InP, complex formed by Cd at the In position and Cd at the In position, charge -1, spin 1/2, about C2v symmetry, nucleus: In with 4 P at 2.54 to 2.57 Å, 4.88 Å from the atom with the most spin, mean of 4 alike | PBEsol on HSE06 geometries (remark: probably depends on the cell's size; the isotropic part lacks core polarization) | Fermi contact hyperfine parameter a of ¹¹⁵In -19.8 MHz | anisotropic ¹¹⁵In hyperfine interaction constant b (A∥ = a + 2b) -0.62 MHz